First-principles data

compound & system & method & remark & result \\
\hline
SiHN(C(CH3)(NCH3))(CH3) adsorbed on Ni/Si-terminated NiSi(010) (axes b < a < c) & - & rev-vdW-DF2 & - & shortest adsorbate-to-substrate N–Si bond distance 1.78 Å; shortest adsorbate-to-substrate C–Si bond distance 2.02 Å; shortest adsorbate-to-substrate N–Ni bond distance 2.12 Å; shortest adsorbate-to-substrate Si–Ni bond distance 2.25 Å; shortest Si-Si bond length at the adsorbate/surface interface 2.27 Å; maximum C-N bond length within the adsorbate 1.53 Å \\
SiH2N(CH3)2 adsorbed on Co/Si-terminated CoSi2(110) & - & rev-vdW-DF2 & - & shortest adsorbate-to-substrate N–Si bond distance 2.02 Å; shortest adsorbate-to-substrate Si–Co bond distance 2.23 Å; shortest Si-Si bond length at the adsorbate/surface interface 2.77 Å; length of the C–N bond in the adsorbed state 1.48 Å; length of the N–Si bond in the adsorbed state 1.91 Å; length of the Si–H bond in the adsorbed state 1.50 Å \\
SiH3N(CH3)2 adsorbed on Si-terminated MnP-type RhSi(011) (axes b < a < c) precovered with 12.6 Si per nm² & 1.58 nm² cell & rev-vdW-DF2 & the search may have missed a lower arrangement of the layer & shortest adsorbate-to-substrate N–Si bond distance 2.05 Å; maximum C-N bond length within the adsorbate 1.50 Å; length of the N–Si bond in the adsorbed state 1.83 Å; maximum Si-H bond length within the adsorbate 1.49 Å \\